First-principles data

Compound & Symmetry & Case & Theory & Remark & Result \\
\hline
MgCd2SSe2(11-20) surface & P3m1 & 7.8-Å-thick slab & HSE06 & - & CBM depth below vacuum 3.84 eV \\
MgLaAg2 & P63/mmc & In-on-Ag substitution, substituted fraction x = 1/16 & r²SCAN & - & unit-cell parameter a 4.878 Å; c-axis length 9.402 Å; doped-site bond distance d_avg, averaged over the 11 nearest neighbours 3.170 Å; atomic volume change ΔΩ/Ω0 0.791 % \\
Mg2AgInSe4(010) surface & Cm & 10.6-Å-thick slab & r²SCAN & - & surface energy γ 0.41 J/m2 \\
TiW6 & R-3 & - & PBEsol & - & volume 15.6 A^3/atom \\
RbCl2F(110) surface & P4/mmm & 8.4-Å-thick slab & PBEsol & - & CBM depth below vacuum 3.80 eV \\
NbPd2Al3(101) surface & P4/mmm & 14.1-Å-thick slab & WC & - & work function 4.48 eV \\
Zn3S2Te & P3m1 & - & HSE06 & - & ΔEf -0.76 eV per atom \\
Ti2NbCo6Pt3 & Pm & - & r²SCAN+rVV10 & - & mean density of states in a window of roughly ±0.4 eV centred on EF 0.755 states/eV per atom \\
Pd2Ge & I4/mmm & - & HSE06 & - & mean density of states in a window of roughly ±0.4 eV centred on EF 0.269 states/eV per atom \\
La2Rh4ZnGe3 & C222 & As-on-Ge substitution (4-fold site), substituted fraction x = 1/9 & HSE06 & - & mean density of states in a window of roughly ±0.4 eV centred on EF 0.432 states/eV per atom \\
Pt2Al3 & P-3m1 & Sc substituting for Pt, 1 in 18 & rev-vdW-DF2 & - & mean density of states in a window of roughly ±0.4 eV centred on EF 0.234 states/eV per atom \\
BaFe2Se4(101) surface & I4/m & 8.6-Å-thick slab & r²SCAN & not the ground state; doubtful & VBM depth below vacuum 4.99 eV \\
Mg4ZnGa & - & (110) film, about 12 Å thick, with Al for the outermost Ga & HSE06 & - & mean density of states in a window of roughly ±0.2 eV centred on EF 0.381 states/eV per atom \\
Ti2Pt3Ni3 & Pmmm & Hf-on-Ti substitution, substituted fraction x = 1/8 & PET-OMat-S (machine-learned potential) & - & substitutional energy -0.43 eV \\
Zr3Rh2PdAl3 & P-62m & - & MS-PBEl & - & mean density of states in a window of roughly ±0.4 eV centred on EF 0.499 states/eV per atom \\
ordered InAl0.5Ga0.5O3 & Cm & - & MACE-MPA-0+D3(BJ) (machine-learned potential) & - & volume 12.5 A^3/atom \\
CdI2-type NiO2 & - & Au-on-Ni substitution, substituted fraction x = 1/9 & r²SCAN+D3(BJ) & - & unit-cell parameter a 2.827 Å; c-axis length 4.326 Å; doped-site bond distance d_avg, averaged over the 6 nearest neighbours 1.995 Å; atomic volume change ΔΩ/Ω0 2.293 % \\
LaPtAl & Pnma & Ir substituting for Pt, 1 in 8 & r²SCAN & - & unit-cell parameter a 7.236 Å; b 4.548 Å; c-axis length 7.905 Å; doped-site bond distance d_avg, averaged over the 9 nearest neighbours 2.906 Å; atomic volume change ΔΩ/Ω0 -0.422 % \\
ordered W0.75Mo0.25Se1.25Te0.75 & P1 & neutral Se antisite on the Te site (next to 3 W), vs. pure elements, 24 atoms/cell & MS2 & doubtful: it includes the strain energy of another functional's geometry & defect formation energy -0.66 eV \\
Ag4TeSe5 & I4/m & Cl substituting for Se (next to 5 Ag and 1 Te), 1 in 15 & r²SCAN & - & substitutional energy -1.02 eV \\
Nb3MnSe6 & P6322 & S-on-Se substitution, substituted fraction x = 1/24 & PBEsol+DMFT & - & largest screened d-shell local moment in the paramagnetic phase 4.241 Bohr magnetons; maximum instantaneous local moment of a d shell 4.308 Bohr magnetons \\
Sr2CrNbO6 & Fm-3m & - & r²SCAN & not the ground state & bulk modulus B0 183 GPa \\
ordered Cd0.875Hg0.125S0.25Se0.75 & P3m1 & neutral Hg antisite on the S site (next to 3 Cd and 1 Hg), 32-site supercell & GAM & - & total spin moment per cell 0.099 Bohr magnetons; maximum site-projected spin moment 0.011 Bohr magnetons \\
ZrTiTe3(010) surface & P21/m & 5.7-Å-thick slab & vdW-DF3-opt2 & - & mean density of states in a window of roughly ±0.2 eV centred on EF 0.641 states/eV per atom \\
ordered AgTe1.5S0.5(010) surface & Cc & 6.0-Å-thick slab & BEEF-vdW & doubtful: it includes the strain energy of another functional's geometry & surface energy γ 0.25 J/m2 \\
CsRbAu2O2 & Immm & - & B3LYP & - & theoretical electronic band gap 3.02 eV \\
Y3PdCu2 & P4/mmm & (110) surface, 7.3 Å film & r²SCAN+rVV10 & - & theoretical electronic band gap 0.00 eV \\
GeSe & - & Al substituting for Ge in a sheet, 3.7% Al & HISS & doubtful & VBM depth below vacuum 5.35 eV \\
ordered SnS1.5Te0.5 & - & Bi-on-Sn substitution (next to 4 S and 2 Te) in a sheet, substituted fraction x = 1/12 & N12 & doubtful: it includes the strain energy of another functional's geometry & substitutional energy 0.99 eV \\
Ga2BAs2Sb(100) surface & Imm2 & 5.8-Å-thick slab & r²SCAN+D3(BJ)+SOC & doubtful: it includes the strain energy of another functional's geometry & surface energy γ 0.95 J/m2 \\
HfTiAl2 & P4/mmm & Na substituting for Hf, 1 in 8 & PET-OMat-S (machine-learned potential) & - & substitutional energy 1.94 eV \\
Sc3AsS2(10-10) surface & P-3m1 & 12.9-Å-thick slab & r²SCAN & - & mean nearest-neighbour distance 2.560 Å; height difference between the highest and lowest nuclei in the film 11.74 Å; minimum nearest-neighbour distance 2.468 Å \\